At the r²SCAN, against HSE06's band edges level, F on O's site in Rb2Si3B2O10 (I212121) shows a dopant donor ionization energy E$_C$ − E$_D$ of 0.96 eV, an acceptor transition level relative to the valence band maximum of 5.77 eV and an energy separation between the deepest defect level and the nearest band edge of 0.96 eV. According to r²SCAN, against HSE06's band edges, Ca on Na's site in Na2ZnF4 (Pbca) has a dopant donor ionization energy E$_C$ − E$_D$ of 1.26 eV and an energy separation between the deepest defect level and the nearest band edge of 1.26 eV.